Simulation summary

| crystal | system | method | remark | thermodynamic charge transition level ε(+3/+2) referenced to the In0.5Ga0.5As valence band maximum [eV] |
|---|---|---|---|---|
| near-interface V_As at the cation-terminated In0.5Ga0.5As(001)/Al2O3 interface | 2.0 Å into the In0.5Ga0.5As from interface 1, the upper cation-terminated (001) face of In0.5Ga0.5As against Al2O3, at a site bonded to 2 Ga + 2 In | DFT (r2SCAN) | one site in one model; one charge is only metastable; the same calculation in HSE06 missed its lab check | -0.05 |